Simulation summary

Lanthanum impurity atoms dissolved in OsAl [Pm-3m] (chemical potentials bounded by the elemental phases or spontaneous vacancy formation, competing compounds not considered) was studied in r2SCAN (remark: this method missed its lab check; this route is in doubt), where its equilibrium activation energy for diffusion by the Os vacancy mechanism, relative to its most stable site (Os-rich limit) equals 3.92 eV, its equilibrium activation energy Q for diffusion via Al vacancies in the Os-rich limit, measured from its lowest-energy site equals 5.92 eV, its equilibrium activation energy Q for diffusion via Os vacancies in the Al-rich limit, measured from its lowest-energy site equals 3.04 eV and its equilibrium activation energy for diffusion by the Al vacancy mechanism, relative to its most stable site (Al-rich limit) equals 8.57 eV.